First-principles data

Within PBEsol on r2SCAN+rVV10 geometries, rutile TiO2 with 1 Al for Ti and 1 F for O in 8 formula units (lowest arrangement found, (110) film clamped to the lattice of MoO2, space group P1, the ideal rutile cell's axes a ≤ b) (remark: this method missed its lab check) is found to have an ε∞,aa of 5.71, an ε∞ (E ∥ b) of 5.65 and a high-frequency dielectric constant along c of 7.07. Within PBEsol on r2SCAN+rVV10 geometries, Ruddlesden-Popper Sr4Zr3O10 (stress-free, space group P21/c, the ideal Ruddlesden-Popper cell's axes a ≤ b) (remark: this method missed its lab check; the Ruddlesden-Popper cell can't hold tilts that may lower it) is found to have an ε∞,aa of 4.46, an ε∞ (E ∥ b) of 4.46 and a high-frequency dielectric constant along c of 4.42. the Ruddlesden-Popper phase Sr2ZrO4 ((001) film at +2% biaxial strain, space group P42/ncm, the ideal Ruddlesden-Popper cell's axes a ≤ b) was studied in PBEsol on r2SCAN+rVV10 geometries (remark: this method missed its lab check), where its ε∞,aa equals 4.20, its ε∞ (E ∥ b) equals 4.20 and its high-frequency dielectric constant along c equals 4.14. anatase-phase TiO2 ((001) film at 0% biaxial strain, space group I41/amd, the ideal anatase cell's axes a ≤ b) was studied in PBEsol on r2SCAN+rVV10 geometries (remark: this method missed its lab check), where its ε∞,aa equals 6.88, its ε∞ (E ∥ b) equals 6.88 and its high-frequency dielectric constant along c equals 6.29. perovskite LaAlO3 ((001) film at -3% biaxial strain, space group I4/mcm, pseudocubic axes a ≤ b) was studied in PBEsol on r2SCAN+rVV10 geometries (remark: this method missed its lab check), where its ε∞,aa equals 4.74, its ε∞ (E ∥ b) equals 4.74 and its high-frequency dielectric constant along c equals 4.94. Within PBEsol on r2SCAN+rVV10 geometries, aluminum-doped TiO2 anatase with interstitial hydrogen (2 Al in place of Ti and 2 H_int in 8 formula units) (lowest arrangement found, stress-free, space group P21, the ideal anatase cell's axes a ≤ b) (remark: this method missed its lab check) is found to have an ε∞,aa of 5.98, an ε∞ (E ∥ b) of 5.98 and a high-frequency dielectric constant along c of 5.00. Within PBEsol on r2SCAN+rVV10 geometries, anatase-structured TiO2–SnO2 ordered as a (100) superlattice (1 and 1 cation planes in turn, stress-free, space group Pmma, the ideal anatase cell's axes) (remark: this method missed its lab check) is found to have an ε∞,aa of 5.59, an ε∞ (E ∥ b) of 5.14 and a high-frequency dielectric constant along c of 5.07. Within PBEsol on r2SCAN+rVV10 geometries, (In, Ta) co-doped rutile TiO2 with 4 In and 4 Ta on Ti sites in 8 formula units (lowest arrangement found, stress-free, space group P-421m, the ideal rutile cell's axes a ≤ b) (remark: this method missed its lab check) is found to have an ε∞,aa of 5.12, an ε∞ (E ∥ b) of 5.12 and a high-frequency dielectric constant along c of 5.51.